crystal	symmetry	system	method	result	measured
triclinic Li3Y7Ge2S8	P1	-	r2SCAN	ρ 3.92 g cm⁻³; atomisation energy per atom 5.16 eV per atom	-
rhombohedral Zr19Te20	R3m	-	PBEsol	ρ 7.71 g cm⁻³; energy relative to competing phases 25 meV atom⁻¹; total DOS at the Fermi energy 0.22 per eV per atom	-
Zr4Hg2C3	P-3m1	-	r2SCAN	ρ 9.09 g cm⁻³; energy relative to competing phases -17 meV atom⁻¹; atomisation energy per atom 5.97 eV per atom; total DOS at the Fermi energy 0.19 per eV per atom	-
ZrSi3S8	P21/c	-	r2SCAN+rVV10	ρ 2.59 g cm⁻³; energy relative to competing phases 12 meV atom⁻¹; atomisation energy per atom 4.76 eV per atom	-
monoclinic Mg8CdMo15O32	Cm	-	r2SCAN+U	ρ 5.51 g cm⁻³	-
cubic Co3PtC	Pm-3m	-	r2SCAN	ρ 11.57 g cm⁻³; energy relative to competing phases 237 meV atom⁻¹; atomisation energy per atom 5.35 eV per atom; total DOS at the Fermi energy 0.51 per eV per atom	-
orthorhombic TlBO3	Pnma	-	r2SCAN+rVV10	ρ 7.47 g cm⁻³; energy relative to competing phases 49 meV atom⁻¹; atomisation energy per atom 5.15 eV per atom	-
monoclinic GeAs	C2/m	-	rev-vdW-DF2	ρ 5.17 g cm⁻³; energy relative to competing phases -9 meV atom⁻¹	density 5.37 g/cm³ (SiAs type, directly measured density)
hexagonal antiperovskite Ba3SbN	-	-	r2SCAN	ρ 5.46 g cm⁻³; energy relative to competing phases -123 meV atom⁻¹; atomisation energy per atom 3.78 eV per atom	-
Tb2Ge2O7	P41212	-	r2SCAN+rVV10	ρ 6.63 g cm⁻³; energy relative to competing phases 24 meV atom⁻¹	-
monoclinic GaAs3O9	P21/c	-	r2SCAN	ρ 3.79 g cm⁻³; energy relative to competing phases 32 meV atom⁻¹; atomisation energy per atom 4.23 eV per atom	-
trigonal NiRu2Os7Cu6Zn2H2	P3m1	no spin	r2SCAN	ρ 14.46 g cm⁻³; atomisation energy per atom 5.21 eV per atom; total DOS at the Fermi energy 0.45 per eV per atom	-